Calculated properties

Formula; Case; Theory; Height of the silver atom over the uppermost atoms of the pristine surface [Å]; Deviation of the silver atom from the regular lattice position [Å]; Distance from the silver atom to its nearest rhodium neighbor [Å]; Distance from the silver atom to its nearest silicon neighbor [Å]; Partial charge on Ag from Bader analysis [e]; Largest host-lattice atomic displacement u_max [Å]
Ag occupying a single Si vacancy 4.2 Å below the MnP-type RhSi(011) surface with Si termination; indexed with b < a < c; rev-vdW-DF2; -4.21; 0.08; 2.59; 2.65; -0.09; 0.26